{"compound": "NaDySe2", "space_group": "R-3m", "system": "at T = 600 K", "method": "r2SCAN+rVV10", "κL [W m⁻¹ K⁻¹]": 1.8, "lattice contribution to thermal conductivity in the isotopically pure limit [W m⁻¹ K⁻¹]": 1.8, "lattice contribution to the thermal conductivity with 100 nm grains [W m⁻¹ K⁻¹]": 1.6, "lattice thermal diffusivity [mm²/s]": 1.1, "volumetric heat capacity at constant volume [MJ/(m³ K)]": 1.64, "mode-heat-capacity-weighted average anharmonic linewidth as a percentage of frequency": 4.5}
{"compound": "MgFe2O5", "space_group": "Cmcm", "system": "at T = 600 K", "method": "r2SCAN+U", "κL [W m⁻¹ K⁻¹]": 3.8, "lattice contribution to thermal conductivity in the isotopically pure limit [W m⁻¹ K⁻¹]": 3.8, "lattice contribution to the thermal conductivity with 100 nm grains [W m⁻¹ K⁻¹]": 3.1, "lattice thermal diffusivity [mm²/s]": 1.1, "volumetric heat capacity at constant volume [MJ/(m³ K)]": 3.49, "mode-heat-capacity-weighted average anharmonic linewidth as a percentage of frequency": 6.5}
{"compound": "NdP5", "space_group": "P2_1/m", "system": "at T = 300 K", "method": "r2SCAN", "κL [W m⁻¹ K⁻¹]": 6.4, "lattice contribution to thermal conductivity in the isotopically pure limit [W m⁻¹ K⁻¹]": 6.5, "lattice contribution to the thermal conductivity with 100 nm grains [W m⁻¹ K⁻¹]": 3.7, "lattice thermal diffusivity [mm²/s]": 3.9, "volumetric heat capacity at constant volume [MJ/(m³ K)]": 1.64, "mode-heat-capacity-weighted average anharmonic linewidth as a percentage of frequency": 1.0}
{"compound": "DyTaO4", "space_group": "P2/c", "system": "at 600 K", "method": "r2SCAN", "κL along a [W m⁻¹ K⁻¹]": 4.1, "lattice thermal conductivity κl in the b direction [W m⁻¹ K⁻¹]": 2.8, "lattice thermal conductivity along the c axis [W m⁻¹ K⁻¹]": 4.1}
{"compound": "MnGaIrO6", "space_group": "C2/c", "system": "at T = 600 K", "method": "r2SCAN+U", "κL along a [W m⁻¹ K⁻¹]": 4.7, "lattice thermal conductivity κl in the b direction [W m⁻¹ K⁻¹]": 5.2, "lattice thermal conductivity along the c axis [W m⁻¹ K⁻¹]": 3.9}
{"compound": "IrSb3S6", "space_group": "P2_1/m", "system": "at T = 300 K", "method": "r2SCAN+rVV10", "κL [W m⁻¹ K⁻¹]": 2.3, "lattice contribution to thermal conductivity in the isotopically pure limit [W m⁻¹ K⁻¹]": 2.4, "lattice contribution to the thermal conductivity with 100 nm grains [W m⁻¹ K⁻¹]": 1.9, "lattice thermal diffusivity [mm²/s]": 1.4, "volumetric heat capacity at constant volume [MJ/(m³ K)]": 1.68, "mode-heat-capacity-weighted average anharmonic linewidth as a percentage of frequency": 2.8}
{"compound": "magnesium dititanate", "space_group": "Cmcm", "system": "at T = 300 K", "method": "r2SCAN", "κL [W m⁻¹ K⁻¹]": 4.3, "lattice contribution to thermal conductivity in the isotopically pure limit [W m⁻¹ K⁻¹]": 4.3, "lattice contribution to the thermal conductivity with 100 nm grains [W m⁻¹ K⁻¹]": 3.6, "lattice thermal diffusivity [mm²/s]": 1.9, "volumetric heat capacity at constant volume [MJ/(m³ K)]": 2.31, "mode-heat-capacity-weighted average anharmonic linewidth as a percentage of frequency": 3.2}
{"compound": "ScCrN2", "space_group": "R-3m", "system": "at T = 300 K", "method": "r2SCAN", "κL along a [W m⁻¹ K⁻¹]": 46, "lattice thermal conductivity κl in the b direction [W m⁻¹ K⁻¹]": 46, "lattice thermal conductivity along the c axis [W m⁻¹ K⁻¹]": 39}
{"compound": "Cu2ZnHfS4", "space_group": "I-42m", "system": "at T = 300 K", "method": "r2SCAN", "κL along a [W m⁻¹ K⁻¹]": 3.9, "lattice thermal conductivity κl in the b direction [W m⁻¹ K⁻¹]": 3.9, "lattice thermal conductivity along the c axis [W m⁻¹ K⁻¹]": 3.6}
{"compound": "half-Heusler VCoSn", "space_group": "F-43m", "system": "at 600 K", "method": "r2SCAN", "κL [W m⁻¹ K⁻¹]": 8.8, "lattice contribution to thermal conductivity in the isotopically pure limit [W m⁻¹ K⁻¹]": 8.9, "lattice contribution to the thermal conductivity with 100 nm grains [W m⁻¹ K⁻¹]": 6.6, "lattice thermal diffusivity [mm²/s]": 3.5, "volumetric heat capacity at constant volume [MJ/(m³ K)]": 2.54, "mode-heat-capacity-weighted average anharmonic linewidth as a percentage of frequency": 1.4}
{"compound": "MgCdTe2", "space_group": "Cm", "system": "at T = 300 K", "method": "r2SCAN+rVV10", "κL [W m⁻¹ K⁻¹]": 4.2, "lattice contribution to thermal conductivity in the isotopically pure limit [W m⁻¹ K⁻¹]": 4.3, "lattice contribution to the thermal conductivity with 100 nm grains [W m⁻¹ K⁻¹]": 2.0, "lattice thermal diffusivity [mm²/s]": 3.6, "volumetric heat capacity at constant volume [MJ/(m³ K)]": 1.17, "mode-heat-capacity-weighted average anharmonic linewidth as a percentage of frequency": 1.4}
{"compound": "GdBi2AuO6", "space_group": "P2/m", "system": "at 600 K", "method": "r2SCAN", "κL [W m⁻¹ K⁻¹]": 2.8, "lattice contribution to thermal conductivity in the isotopically pure limit [W m⁻¹ K⁻¹]": 2.8, "lattice contribution to the thermal conductivity with 100 nm grains [W m⁻¹ K⁻¹]": 2.2, "lattice thermal diffusivity [mm²/s]": 1.1, "volumetric heat capacity at constant volume [MJ/(m³ K)]": 2.61, "mode-heat-capacity-weighted average anharmonic linewidth as a percentage of frequency": 7.2}
{"compound": "SrCaO2", "space_group": "P4/mmm", "system": "at T = 300 K", "method": "r2SCAN", "κL [W m⁻¹ K⁻¹]": 6.8, "lattice contribution to thermal conductivity in the isotopically pure limit [W m⁻¹ K⁻¹]": 6.8, "lattice contribution to the thermal conductivity with 100 nm grains [W m⁻¹ K⁻¹]": 4.3, "lattice thermal diffusivity [mm²/s]": 2.9, "volumetric heat capacity at constant volume [MJ/(m³ K)]": 2.33, "mode-heat-capacity-weighted average anharmonic linewidth as a percentage of frequency": 6.2}
{"compound": "CsKSiSeS2", "space_group": "C2/m", "system": "at T = 300 K", "method": "r2SCAN+rVV10", "κL [W m⁻¹ K⁻¹]": 0.72, "lattice contribution to thermal conductivity in the isotopically pure limit [W m⁻¹ K⁻¹]": 0.73, "lattice contribution to the thermal conductivity with 100 nm grains [W m⁻¹ K⁻¹]": 0.63, "lattice thermal diffusivity [mm²/s]": 0.59, "volumetric heat capacity at constant volume [MJ/(m³ K)]": 1.23, "mode-heat-capacity-weighted average anharmonic linewidth as a percentage of frequency": 5.3}
{"compound": "KNaEuNbO5", "space_group": "P4/nmm", "system": "at T = 300 K", "method": "r2SCAN", "κL [W m⁻¹ K⁻¹]": 3.2, "lattice contribution to thermal conductivity in the isotopically pure limit [W m⁻¹ K⁻¹]": 3.2, "lattice contribution to the thermal conductivity with 100 nm grains [W m⁻¹ K⁻¹]": 2.3, "lattice thermal diffusivity [mm²/s]": 1.4, "volumetric heat capacity at constant volume [MJ/(m³ K)]": 2.29, "mode-heat-capacity-weighted average anharmonic linewidth as a percentage of frequency": 4.2}
{"compound": "Fe3VSe4", "space_group": "P-4", "system": "at T = 300 K", "method": "r2SCAN", "κL along a [W m⁻¹ K⁻¹]": 5.7, "lattice thermal conductivity κl in the b direction [W m⁻¹ K⁻¹]": 5.7, "lattice thermal conductivity along the c axis [W m⁻¹ K⁻¹]": 6.0}
{"compound": "Ag2MgGeS4", "space_group": "I-4", "system": "at T = 300 K", "method": "r2SCAN", "κL [W m⁻¹ K⁻¹]": 0.67, "lattice contribution to thermal conductivity in the isotopically pure limit [W m⁻¹ K⁻¹]": 0.68, "lattice contribution to the thermal conductivity with 100 nm grains [W m⁻¹ K⁻¹]": 0.59, "lattice thermal diffusivity [mm²/s]": 0.40, "volumetric heat capacity at constant volume [MJ/(m³ K)]": 1.68, "mode-heat-capacity-weighted average anharmonic linewidth as a percentage of frequency": 5.1}
{"compound": "Li2Nb2SeS3", "space_group": "P3m1", "system": "at T = 300 K", "method": "r2SCAN", "κL [W m⁻¹ K⁻¹]": 9.7, "lattice contribution to thermal conductivity in the isotopically pure limit [W m⁻¹ K⁻¹]": 10, "lattice contribution to the thermal conductivity with 100 nm grains [W m⁻¹ K⁻¹]": 7.1, "lattice thermal diffusivity [mm²/s]": 4.4, "volumetric heat capacity at constant volume [MJ/(m³ K)]": 2.21, "mode-heat-capacity-weighted average anharmonic linewidth as a percentage of frequency": 1.6}
{"compound": "D0a NbPt3", "system": "at T = 300 K", "method": "r2SCAN", "remark": "metallic, and in good metals electrons carry most of the heat; the lattice part leaves out scattering by electrons, so may be too high", "κL [W m⁻¹ K⁻¹]": 4.8, "lattice contribution to thermal conductivity in the isotopically pure limit [W m⁻¹ K⁻¹]": 4.8, "lattice contribution to the thermal conductivity with 100 nm grains [W m⁻¹ K⁻¹]": 3.6, "lattice thermal diffusivity [mm²/s]": 1.9, "volumetric heat capacity at constant volume [MJ/(m³ K)]": 2.55, "mode-heat-capacity-weighted average anharmonic linewidth as a percentage of frequency": 1.1}
{"compound": "IrSn2", "space_group": "Fm-3m", "system": "at 600 K", "method": "r2SCAN", "remark": "metallic, and in good metals electrons carry most of the heat; by r2SCAN, their part is 49 W/(m K) at 300 K; the lattice part leaves out scattering by electrons, so may be too high", "κL [W m⁻¹ K⁻¹]": 3.2, "lattice contribution to thermal conductivity in the isotopically pure limit [W m⁻¹ K⁻¹]": 3.2, "lattice contribution to the thermal conductivity with 100 nm grains [W m⁻¹ K⁻¹]": 2.6, "lattice thermal diffusivity [mm²/s]": 1.7, "volumetric heat capacity at constant volume [MJ/(m³ K)]": 1.91, "mode-heat-capacity-weighted average anharmonic linewidth as a percentage of frequency": 3.2}
{"compound": "BiSiTe3", "space_group": "P-31m", "system": "at T = 600 K", "method": "r2SCAN+rVV10", "κL [W m⁻¹ K⁻¹]": 1.1, "lattice contribution to thermal conductivity in the isotopically pure limit [W m⁻¹ K⁻¹]": 1.1, "lattice contribution to the thermal conductivity with 100 nm grains [W m⁻¹ K⁻¹]": 0.84, "lattice thermal diffusivity [mm²/s]": 0.92, "volumetric heat capacity at constant volume [MJ/(m³ K)]": 1.21, "mode-heat-capacity-weighted average anharmonic linewidth as a percentage of frequency": 3.3}
{"compound": "GeAsP", "space_group": "C2", "system": "at T = 600 K", "method": "r2SCAN+rVV10", "κL [W m⁻¹ K⁻¹]": 7.1, "lattice contribution to thermal conductivity in the isotopically pure limit [W m⁻¹ K⁻¹]": 7.2, "lattice contribution to the thermal conductivity with 100 nm grains [W m⁻¹ K⁻¹]": 3.4, "lattice thermal diffusivity [mm²/s]": 4.5, "volumetric heat capacity at constant volume [MJ/(m³ K)]": 1.59, "mode-heat-capacity-weighted average anharmonic linewidth as a percentage of frequency": 1.4}
{"compound": "AgCd2AlSe4", "space_group": "I-42m", "system": "at T = 300 K", "method": "r2SCAN+rVV10", "κL along a [W m⁻¹ K⁻¹]": 1.6, "lattice thermal conductivity κl in the b direction [W m⁻¹ K⁻¹]": 1.6, "lattice thermal conductivity along the c axis [W m⁻¹ K⁻¹]": 1.7}
{"compound": "zinc silicate-III", "system": "at T = 300 K", "method": "r2SCAN", "κL [W m⁻¹ K⁻¹]": 11, "lattice contribution to thermal conductivity in the isotopically pure limit [W m⁻¹ K⁻¹]": 12, "lattice contribution to the thermal conductivity with 100 nm grains [W m⁻¹ K⁻¹]": 5.5, "lattice thermal diffusivity [mm²/s]": 4.9, "volumetric heat capacity at constant volume [MJ/(m³ K)]": 2.35, "mode-heat-capacity-weighted average anharmonic linewidth as a percentage of frequency": 1.2}
{"compound": "beryllium metaphosphate", "space_group": "P2_1/c", "system": "at T = 300 K", "method": "r2SCAN", "κL along a [W m⁻¹ K⁻¹]": 3.3, "lattice thermal conductivity κl in the b direction [W m⁻¹ K⁻¹]": 3.5, "lattice thermal conductivity along the c axis [W m⁻¹ K⁻¹]": 4.9}
{"compound": "BiAu3O6", "space_group": "C2/m", "system": "at T = 300 K", "method": "r2SCAN", "κL along a [W m⁻¹ K⁻¹]": 3.4, "lattice thermal conductivity κl in the b direction [W m⁻¹ K⁻¹]": 4.9, "lattice thermal conductivity along the c axis [W m⁻¹ K⁻¹]": 2.2}
{"compound": "InAlAs2", "space_group": "R3m", "system": "at T = 300 K", "method": "r2SCAN+rVV10", "κL [W m⁻¹ K⁻¹]": 25, "lattice contribution to thermal conductivity in the isotopically pure limit [W m⁻¹ K⁻¹]": 25, "lattice contribution to the thermal conductivity with 100 nm grains [W m⁻¹ K⁻¹]": 11, "lattice thermal diffusivity [mm²/s]": 17, "volumetric heat capacity at constant volume [MJ/(m³ K)]": 1.50, "mode-heat-capacity-weighted average anharmonic linewidth as a percentage of frequency": 0.52}
{"compound": "Pd3(AsO4)2", "space_group": "P-1", "system": "at 600 K", "method": "r2SCAN", "κL along a [W m⁻¹ K⁻¹]": 5.2, "lattice thermal conductivity κl in the b direction [W m⁻¹ K⁻¹]": 2.7, "lattice thermal conductivity along the c axis [W m⁻¹ K⁻¹]": 3.8}
{"compound": "zircon-type thulium phosphate", "system": "at T = 600 K", "method": "r2SCAN", "κL along a [W m⁻¹ K⁻¹]": 7.0, "lattice thermal conductivity κl in the b direction [W m⁻¹ K⁻¹]": 7.0, "lattice thermal conductivity along the c axis [W m⁻¹ K⁻¹]": 9.3}
{"compound": "LiBa2B5O10", "space_group": "P21/m", "system": "at 600 K", "method": "r2SCAN", "κL [W m⁻¹ K⁻¹]": 1.3, "lattice contribution to thermal conductivity in the isotopically pure limit [W m⁻¹ K⁻¹]": 1.4, "lattice contribution to the thermal conductivity with 100 nm grains [W m⁻¹ K⁻¹]": 1.3, "lattice thermal diffusivity [mm²/s]": 0.46, "volumetric heat capacity at constant volume [MJ/(m³ K)]": 2.92, "mode-heat-capacity-weighted average anharmonic linewidth as a percentage of frequency": 5.4}
{"compound": "BaCa2V2O8", "space_group": "R-3", "system": "at T = 600 K", "method": "r2SCAN", "κL [W m⁻¹ K⁻¹]": 1.4, "lattice contribution to thermal conductivity in the isotopically pure limit [W m⁻¹ K⁻¹]": 1.4, "lattice contribution to the thermal conductivity with 100 nm grains [W m⁻¹ K⁻¹]": 1.3, "lattice thermal diffusivity [mm²/s]": 0.51, "volumetric heat capacity at constant volume [MJ/(m³ K)]": 2.79, "mode-heat-capacity-weighted average anharmonic linewidth as a percentage of frequency": 6.4}
{"compound": "SrNiSi2O6", "space_group": "C2/c", "system": "at T = 600 K", "method": "r2SCAN+U", "κL along a [W m⁻¹ K⁻¹]": 3.2, "lattice thermal conductivity κl in the b direction [W m⁻¹ K⁻¹]": 2.6, "lattice thermal conductivity along the c axis [W m⁻¹ K⁻¹]": 4.3}